Simulation summary

Formula & Space group & Case & Theory & Computed energy band gap [eV] & lab value \\
\hline
orthorhombic ordered Ta$_{0.5}$Nb$_{0.5}$As$_{0.5}$P$_{0.5}$ & #25 & -3% equibiaxial strain in (001), other strain components zero & PBEsol & 0.0 & - \\
monoclinic Al8 Ca1 Cd1 O14 & #5 & - & r²SCAN & 4.1 & - \\
Cr2Se3 & R-3c & - & HSE06 & 0.5 & - \\
monoclinic Cd3 Pb1 S4 & #8 & - & r²SCANh & 2.1 & - \\
monoclinic S3 Se1 Te2 Zn6 & #5 & - & LDA & 1.0 & - \\
tetragonal Cu3 Ni1 & #123 & - & HSE06 & 0.0 & Cu0.75Ni0.25 (alloy, Fm-3m): band gap = 0 eV (metallic, no gap) \\
orthorhombic Au1 La1 Si1 & #51 & - & r²SCAN & 0.0 & - \\
tetragonal In1 Mg1 Sc2 & #123 & - & PBEsol & 0.0 & - \\